{"formula": "NbP", "sg": "I41md, #109", "case": "biaxially strained by -3% in the (110) plane", "xc": "AM05", "elastic strain energy [meV/atom]": 44.75, "mean in-plane stress (negative in compression) [GPa]": -16.11}